When hexagonal Ti3V2N5 [P63/mmc, no. 194] is calculated with r2SCAN meta-GGA, the net spin moment is 0.00 Bohr magnetons per atom.

We ran r2SCAN meta-GGA on orthorhombic LaPrAl2O6 [Pmma, no. 51] (remark: 4f moments left out) and found that its net spin moment is 0.00 Bohr magnetons per atom.

When monoclinic GdGaO2 [C2/m, no. 12] is calculated with r2SCAN meta-GGA, the net spin moment is 0.00 Bohr magnetons per atom.

When Ti4B2N [Pmn21] is calculated with r2SCAN meta-GGA, the net spin moment is 0.00 Bohr magnetons per atom.